Computed values

Compound, Symmetry, System, Method, Remark, Net magnetic moment [μB/atom]
Fe2Zr2CSi2, "C2/m, monoclinic", "(100) facet, 11.9 Å film", r2SCAN, doubtful, 0.20